* (110)-oriented tetragonal zirconium selenide Zr5Se4 surface in I4/m, 14.6 Å film: DFT (PBEsol) work function Φ 3.51 eV
* monoclinic Bi4Y3La5As2Te2 in Cm: HSEsol calculated energy gap 0.00 eV